{"formula": "Ag₄Sr₂Si₃", "sg": "I4̄m2", "xc": "DFT-r2SCAN", "remark": "doubtful", "near-Fermi-level density of states (DOS, window half-width ≈ 0.2 eV) [states/eV per atom]": 0.288}
{"formula": "C10H16N2O2", "sg": "P-1", "case": "at 1 GPa", "xc": "BEEF-vdW", "remark": "doubtful", "conduction-band effective mass [m_e]": 3.65}